Calculated properties

[DFT-r2SCAN] zinc-blende cadmium(II) telluride [F-43m, no. 216], Cd-site Ta (Ta_{Cd}), net spin 0 μB at charge +3 and 1 μB at charge +2 (remark: such energies were too low in their lab check): vertical emission energy if radiative (electron capture at charge +3) = 0.86 eV, vertical photoionization energy (hole release from charge +3) = 0.31 eV
[ωB97M-V/SMD//B3LYP-D4] cleavage of the In-O bond of an In(OH)2(H2O)-OSn(OH)3 model cluster (oxide of In, Ga, Zn or Sn, e.g. IGZO, ITO) by the anion HF2⁻ in water, 3 further explicit waters, etchant at 1 mol/L, a path on which the metal first binds the new group (remark: this method missed its lab check; the metal has fewer neighbors than in many solids, so may react far more easily than its film; the metal may hold too few waters; ωB97M-V's barriers on metals are below measured ones; forms with a further bridge, which can be much lower, were left out): Gibbs energy barrier at 25 °C (largest rise from the reactants or any minimum reached first) = 53.7 kJ/mol, log10 of the Eyring rate per bond in s⁻¹ (25 °C, 1 mol/L of etchant) = 3.4
[r2SCAN ΔSCF] diamond (carbon), defect pair of substitutional Mg and substitutional Sn (Mg_{C}–Sn_{C}), charge -2, atom: Mg with 9 C at 1.81 to 2.24 Å and 1 Sn at 2.29 Å, part of the defect (remark: such values missed their lab check, which had only other elements; one k-point can split like atoms by about 0.3 eV; the frozen core may make Mg's shifts 10 to 20% too large): core-level Mg 2p binding-energy shift (relative to Mg on C's site at charge -2) = 2.18 eV, initial-state part of the Mg 2p shift (relative to Mg on C's site at charge -2) = 2.13 eV, final-state (screening) part of the Mg 2p shift (relative to Mg on C's site at charge -2) = 0.05 eV
[DFT-r2SCAN] sapphire (aluminum(III) oxide), Al-site vanadium, net spin 1 μB at charge +1 and 2 μB at charge 0: mass-weighted displacement ΔQ between the charge states (+1/0) = 1.06 amu^½ Å, largest displacement of an atom between the charge states (+1/0) = 0.13 Å
[r2SCAN+rVV10] a shorted capacitor of wurtzite AlN (0001) between Al(111) electrodes, 8 cation planes thick, fcc Al strained to fit the film, abrupt single-domain model, polarized from bottom to top, with one N vacancy in the layer of cation plane 6 from the bottom, one per 58 Å², neutral cell (remark: not checked against measurements; an electrode reconstructed): vacancy formation energy (relative to N2 at 0 K, uncorrected) = 5.90 eV, number of electrons that the defect gives the bottom electrode's own atoms (Bader) = 0.19, number of electrons that the defect gives the top electrode's own atoms (Bader) = -0.18
[r2SCAN molecular dynamics] rearranged form of amorphous SiO2 with F, one impact of a neutral 25 eV H atom, incident along the normal, on a line that passes 0.56 Å from F 1.4 Å below the top and 0.92 Å from Si 2.3 Å below the top, slab at 0 K, depths below the host's highest atom, negative above it (remark: one trajectory, not a mean; a learned potential made the glass): gain in potential energy (at 68.4 fs) = 6.78 eV
[ωB97M-V/SMD//B3LYP-D4] the aqueous cleavage of the Si-N bond of Si(NH2)2F-NHSiH3 (a cluster model of silicon nitride) by OH⁻, 6 further explicit waters, etchant at 1 mol/L, associative path (remark: this method missed its lab check; ωB97M-V's Si-N barriers are far below those from measured etch rates): gas-phase electronic part of the Gibbs energy barrier at 25 °C = -64.3 kJ/mol, continuum solvation part of the Gibbs energy barrier at 25 °C = 43.7 kJ/mol, zero-point part of the Gibbs energy barrier at 25 °C = 11.6 kJ/mol, thermal enthalpy part of the Gibbs energy barrier at 25 °C = -1.2 kJ/mol, entropic (-TΔS) part of the Gibbs energy barrier at 25 °C = 55.0 kJ/mol
[DFT-r2SCAN] amorphous mixed oxide of indium, gallium and zinc in the atomic proportions 10:1:1, In atom (bonded to 6 O; 3.26 Å from the defect) at interstitial H (charge +1; as a hydroxyl; nearest metals In at 2.6 Å, In at 2.6 Å, Zn at 2.7 Å, In at 2.8 Å and In at 3.3 Å) (remark: such values missed their lab check, which had only other elements; a learned potential made the glass): quadrupole coupling C_Q of ¹¹⁵In = -218 MHz, field-gradient asymmetry η = 0.74